Computed values

Pd2PTe3 [P-3m1] was studied in DFT (PBEsol), where its density of electronic states g(E) within roughly 0.4 eV on either side of the Fermi level equals 0.414 states/eV per atom.